{"compound": "Rh2Ga5", "space_group": "P-1", "system": "neutral Ga-on-Rh antisite, 28-atom cell, Rh-rich", "method": "mBEEF", "remark": "doubtful: it includes the strain energy of another functional's geometry", "formation energy [eV]": 3.80}
{"compound": "AlBN2", "space_group": "R3m", "system": "neutral B-on-Al antisite, 64-atom cell, from the pure elements", "method": "r2SCAN", "formation energy [eV]": 0.27}
{"compound": "Fr2AgF6", "space_group": "Fm-3m", "system": "neutral Fr vacancy, 36-atom cell, from the pure elements", "method": "r2SCAN", "formation energy [eV]": 5.84}
{"compound": "V₅Au", "space_group": "Cmmm", "system": "neutral vacant gold site, 24-atom cell, Au-rich", "method": "PBEsol", "formation energy [eV]": 2.53}
{"compound": "CaMg3Al8", "space_group": "P3m1", "system": "neutral Al vacancy (site 3 of 4), 36-atom cell, from the pure elements", "method": "SCAN+rVV10", "remark": "doubtful: it includes the strain energy of another functional's geometry", "formation energy [eV]": 0.81}
{"compound": "Sc3CuZn3Si2", "space_group": "P31m", "system": "neutral Sc vacancy, 27-atom cell, from the pure elements", "method": "MACE-MPA-0 (machine-learned potential)", "formation energy [eV]": 2.86}
{"compound": "Si6Ge5Sn", "space_group": "Pm", "system": "neutral Li interstitial, 24-atom cell, from the pure elements", "method": "PET-OMat-S (machine-learned potential)", "formation energy [eV]": -0.02}
{"compound": "ordered Hg₀.₅Zn₀.₅Se", "space_group": "Pmn2₁", "system": "neutral vacant selenium site (next to 1 Hg and 3 Zn), 32-atom cell, from the pure elements", "method": "LDA", "remark": "doubtful: it includes the strain energy of another functional's geometry", "formation energy [eV]": 3.07}
{"compound": "La₂AuZnSi₂", "space_group": "P6̄m2", "system": "neutral vacant silicon site (next to 3 Zn), 24-atom cell, from the pure elements", "method": "r2SCAN", "formation energy [eV]": 2.50}
{"compound": "SrAg₆Zn₆", "space_group": "C2/m", "system": "neutral vacant zinc site (site 1 of 3), 26-atom cell, from the pure elements", "method": "PBEsol", "formation energy [eV]": 0.94}
{"compound": "YPd4P2", "space_group": "P42/mnm", "system": "neutral Y vacancy, 28-atom cell, from the pure elements", "method": "MS0", "remark": "doubtful: it includes the strain energy of another functional's geometry", "formation energy [eV]": 4.20}
{"compound": "Ta2NbO6", "space_group": "P42/mnm", "system": "neutral Ta vacancy, 36-atom cell, from the pure elements", "method": "PET-OMat-S (machine-learned potential)", "formation energy [eV]": 1.79}
{"compound": "PtAg₁₅", "space_group": "P6̄m2", "system": "neutral vacant silver site (site 4 of 5), 32-atom cell, Pt-rich", "method": "HSE06", "remark": "doubtful: it includes the strain energy of another functional's geometry", "formation energy [eV]": 0.54}
{"compound": "Ge3Si", "space_group": "Pmmn", "system": "neutral Ge vacancy (next to 3 Ge and 1 Si), 32-atom cell, Si-rich", "method": "PET-OMAD-S (machine-learned potential)", "formation energy [eV]": 2.50}
{"compound": "Ga7AlSe6S2", "space_group": "P3m1", "system": "neutral Ga vacancy (site 4 of 7), 48-atom cell, from the pure elements", "method": "LDA", "remark": "doubtful: it includes the strain energy of another functional's geometry", "formation energy [eV]": 2.67}
{"compound": "NbAu₂", "space_group": "I4/mmm", "system": "neutral vacant gold site, 27-atom cell, Nb-rich", "method": "PET-OMat-S (machine-learned potential)", "formation energy [eV]": 1.22}